First-principles data

Task: estimate the DFT (r2SCAN) result for the (10-10) surface of Rb2NaIrBr6 (space group P-3m1) (6.4 Å film).
Answer: IP 5.13 eV